Computed values

| Crystal | Space group | Method | Result |
|---|---|---|---|
| PSI | #156 | GW (G0W0@r2SCAN) | calculated smallest direct gap 1.731 eV |
| AgAuICl | #8 | DFT (PBEsol) | mean distance from the Ag site to its 6 nearest neighbours 2.996 Å |